Calculated properties

SrCa$_2$V$_2$O$_8$ [C2/m] by HSE06 => average distance d$_{avg}$ from Ca to the 6 nearest atoms 2.462 angstrom, average distance d$_{avg}$ from Sr to the 6 nearest atoms 2.555 angstrom
CaMg$_3$CuSe$_5$ [Imm2] by r²SCAN => average distance d$_{avg}$ from Ca to the 6 nearest atoms 2.868 angstrom